First-principles data

crystal, case, method, remark, "ΔE_removal at the most favorable site found, with any ligands drawn from the surface [eV]"
"initially bare anatase TiO2(001), after adsorbing 7.0 HCl per nm²", "removal of one surface atom as H2O(g), 1.28 nm² cell", r²SCAN+rVV10, "not checked against measurements; a rebuilt layer, which a real surface needn't reach; an upper bound; the starting surface has a lower form", 1.12
"mixed H/I-terminated Si(110), made from the one-H-per-top-Si-atom surface by replacing 4.8 H per nm² with I", "removal of one surface atom as SiI2(g), 1.25 nm² slab cell", r²SCAN+rVV10, not checked against measurements; an upper bound, 4.58
"β-Si3N4(0001) terminated with 6.0 NH2 and 6.0 NH per nm², at an adsorbed HCl coverage of 5.3 per nm²", "removal of one surface atom as SiCl4(g), 1.50 nm² slab cell", rev-vdW-DF2//r²SCAN+rVV10, not checked against measurements; an upper bound, 6.43
"rearranged form of bare C54-TiSi2(001), after adsorbing 5.1 O per nm²", "removal of one surface atom as Ti(g), 1.57 nm² cell", RPBE//r²SCAN+rVV10, "not checked against measurements; a rebuilt layer, which a real surface needn't reach; an upper bound", 6.44